Within transition-state theory on HSE06-D3(BJ)//r²SCAN+rVV10 with a CCSD(T) cluster correction, the reaction O-H* + GeCl4 → O-GeCl3* + HCl (first ligand exchange) on low-cristobalite SiO2(101) carrying 4.9 single (Q³) SiOH groups per 100 Å² (1.63 nm² cell) (remark: r2SCAN+rVV10 missed its lab check on barriers; a higher saddle may lie on the way) is found to have a log10 of the pseudo-first-order rate constant (s⁻¹) for reaction of a free site with the gas at 1 Torr and 100 °C of -5.9, a log10 of the pseudo-first-order rate constant (s⁻¹) for reaction of a free site with the gas at 1 Torr and 200 °C of -4.5, a log10 of the pseudo-first-order rate constant (s⁻¹) for reaction of a free site with the gas at 1 Torr and 300 °C of -3.6, a log10 of the pseudo-first-order rate constant (s⁻¹) for reaction of a free site with the gas at 1 Torr and 400 °C of -2.9, a log10 of the first-order rate constant in s⁻¹ for barrier crossing from the adsorbed state at 100 °C of -0.5 and a log10 of the first-order rate constant in s⁻¹ for barrier crossing from the adsorbed state at 200 °C of 2.0. Within DFT-r2SCAN, N at the asymmetric 52.2° grain boundary (3 -4 0)/(2 -11 10) (Σ75) in fcc Cu (lowest arrangement found, 2.09 solute atoms per nm²) is found to have a minimum N-Cu distance of 1.89 Å, a mean QTAIM charge of the N solute atoms of -1.23 e and an avg. Voronoi volume (N solutes) of 8.1 Å³. An In atom (neighbours O at 2.11, 2.11, 2.12, 2.19 and 2.25 Å; nearest metal In at 3.14 Å; 2.17 Å from the defect) at an O vacancy (charge +1; the missing O was bonded to 3 In; nearest metals In at 1.7 Å, In at 2.2 Å, In at 2.3 Å, Ga at 3.1 Å and Zn at 3.4 Å) in amorphous In-Ga-Zn-O (In:Ga:Zn = 2:3:1) was studied in DFT-r2SCAN (remark: a learned potential made the glass; this form is never the stable one in HSE06), where its l = 0 component of the spin population in the atom's PAW augmentation sphere equals 0.012 electrons, its α minus β p-electron population in the atom's PAW sphere equals 0.008 electrons and its net spin of d character in the atom's projector augmented-wave sphere equals 0.006 electrons. Within r²SCAN+rVV10, an F atom (in F5W; bonded to W, and to 2 Hf of the surface) of reacted WF6 (split into F5OW (with O from the slab, on Hf) and F (on Hf)) on pristine (001) facet of m-HfO2 (coverage 0.95 per nm²) (remark: the surface is metastable, as it has a lower form; other products may be lower) is found to have a length of the F–W bond of 1.99 Å, a minimum adsorbate–substrate bond length d(F–Hf) of 2.31 Å, a length of the longest bond from fluorine to surface hafnium of 2.61 Å and a height h above the top non-H atom of the adsorbate-free slab of 0.7 Å. Within DFT-r2SCAN, an O atom (bonded to 3 In and 1 Zn; 2.89 Å from the defect) at an O vacancy (charge +2; the missing O was bonded to 2 In and 2 Zn; nearest metals In at 2.4 Å, Zn at 2.4 Å, In at 2.4 Å, Zn at 2.5 Å and Zn at 3.2 Å) in a-InGaZnO4 (cooling rate 270 K/ps) (remark: not checked against measurements; a learned potential made the glass; without the cell's charged background, about 0.2 eV higher per unit of positive charge; with the core hole its sign may differ) is found to have an O 1s XPS binding energy shift (initial-state approximation) referenced to the mean of all O sites in the defect-free film of 0.12 eV and an initial-state O 1s core-level shift (CLS) from the same atom's binding energy in the pristine structure of 0.40 eV. Within optB88-vdW//rev-vdW-DF2, the reaction Ir(EtCp)(CO)2(g) → Ir(s) + 23/4 C(s) + CO2(g) + 9/4 CH4(g) (remark: this method missed its lab check, putting depositions too far uphill) is found to have an electronic energy change of the reaction, ΔE of -3.78 eV, a free energy change of the reaction at 200 °C, 1 bar of each gas of -4.99 eV, a free energy change of the reaction at 300 °C, 1 bar of each gas of -5.21 eV and a free energy change of the reaction at 400 °C, 1 bar of each gas of -5.42 eV. the reaction Ir(hfac)(CO)2* → Ir(hfac)(CO)* + CO* on Ir(211) (hfac: hexafluoroacetylacetonate) was studied in RPBE//rev-vdW-DF2 (remark: this method puts whole depositions too far uphill), where its energy of reaction with all species adsorbed separately equals -0.80 eV. Within r²SCAN on HSE06 geometries, a missing zinc atom in B4 ZnO (charge 0, spin 1, about Cs symmetry, nucleus: Zn with 4 O at 1.94 to 2.00 Å, 2.0 Å from the atom with the most spin, mean of 2 alike, the lower in isotropic coupling's size of 2 such) is found to have a ⁶⁷Zn quadrupolar coupling constant C_Q of 13.7 MHz and a spin density integrated over the atom's Voronoi cell of 0.010 electrons. Within transition-state theory on optB88-vdW//r²SCAN+rVV10, MoCl5 adsorbed on a full inhibitor layer of 1,2,4-triazole (bound by triazole + OH* → C2H2N3* + H2O; 2.7 per nm²), less one molecule per cell, on amorphous Al2O3 with 7.2 OH/nm² (1.11 nm² cell, gas at 10 Pa) (remark: not checked against measurements; one patch of a glass that a learned potential made; the slab has a lower form; with estimated vibrations) is found to have a log10 θ_eq of the intact molecule at 400 °C, neglecting reactions of -0.6. Ni/Ni(111), single adatom at a B-type step was studied in transition-state theory on RPBE (remark: the same calculation in r2SCAN+rVV10 missed its lab check on barriers), where its interlayer mass-transport rate per path, hopping mechanism, downward, at 25 °C equals 26 s⁻¹, its interlayer mass-transport rate per path, hopping mechanism, downward, at 100 °C equals 4200 s⁻¹, its interlayer mass-transport rate per path, hopping mechanism, downward, at 250 °C equals 1.4e+06 s⁻¹ and its interlayer mass-transport rate per path, hopping mechanism, downward, at 400 °C equals 3.3e+07 s⁻¹. Within DFT-HSE06, interstitial nickel in In3AlAs4 (P-43m) (an ordered alloy) is found to have a shortest Ni–As bond length, q = +1 of 2.38 Å and a shortest Ni–As bond length, q = 0 of 2.40 Å. The reaction O(surface) + 2 HCl(g) → 2 Cl(surface) + H2O(g) on TiO2(110) (rutile, initially clean) following 1:2 O-to-Cl exchange of 0.9 O/nm² (1.15 nm² cell) was studied in RPBE//r²SCAN+rVV10 (remark: not checked against measurements; a rebuilt layer, which a real surface needn't reach; sensitive to the slab's thickness), where its mean reaction energy between zero coverage and this coverage equals -0.58 eV. Within LAK on r²SCAN geometries, an O atom (neighbours Ga at 1.81 Å (which has 3 O), Ga at 1.96 Å (5 O), In at 2.19 Å (5 O); 3.11 Å from the defect) at an O vacancy (charge +1; the missing O was bonded to 1 In and 2 Ga; nearest metals Ga at 1.8 Å, Ga at 1.9 Å, In at 2.3 Å, In at 3.5 Å and Ga at 3.6 Å) in amorphous indium gallium oxide with an atomic In:Ga ratio of 1:1 (remark: a learned potential made the glass; this form is never the stable one in HSE06) is found to have a l = 0 component of the spin population in the atom's PAW augmentation sphere of 0.004 electrons and an α minus β p-electron population in the atom's PAW sphere of 0.050 electrons. Ru(cyclo-CH2CHCHCHCHCH)(CO)3 adsorbed on the Ru(0001) surface was studied in rev-vdW-DF2 (remark: some starts fell apart, so it may be short-lived), where its shortest Ru_ads–Ru_surf distance equals 2.72 Å, its closest C(ads)–Ru(surf) contact equals 2.06 Å, its closest H(ads)–Ru(surf) contact equals 1.94 Å, its closest O(ads)–Ru(surf) contact equals 2.15 Å, its maximum Ru–C bond distance in the adsorbate equals 2.27 Å and its longest C-C bond length in the adsorbate equals 1.53 Å. Within DFT-PBEsol, Mn solute at the Σ19(116)[1-10] symmetric tilt GB in bcc Mo (substituting for Mo, 1.63 solute atoms per nm²) (remark: the functionals differ on the solute's moment) is found to have a Mn dopant magnetic moment of 0.00 Bohr magnetons. Within PBE0-D3(BJ)//ωB97X-D3(BJ), the gas-phase dissociative ionization e⁻ + Ru(PhEt)(cod) → Ru(cod)⁺ + PhEt + 2 e⁻ (PhEt: ethylbenzene, cod: 1,5-cyclooctadiene) (remark: not checked against measurements) is found to have a 0 K thermochemical limit for the reaction of 8.56 eV.